Computed values

Formula	System	Theory	Remark	e²qQ/h of ²⁷Al [MHz]	Spin-up minus spin-down electron count in the atom's Voronoi cell [electrons]
alpha-Al₂O₃	Pd_{Al} center, charge 0, spin 1/2, about C1 symmetry, nucleus: Al with 6 O at 1.85 to 1.98 Å, 2.81 Å from the atom with the most spin	DD-PBE0 on HSE06 geometries	-	1.60	-0.002
wurtzite AlN	nearest-neighbor Hf_{Al}–Si_{Al} pair, charge +1, spin 1/2, about C1 symmetry, nucleus: Al with 4 N at 1.86 to 1.89 Å, 3.18 Å from the atom with the most spin	DD-PBE0 on HSE06 geometries	sensitive to the k-mesh	-2.03	0.015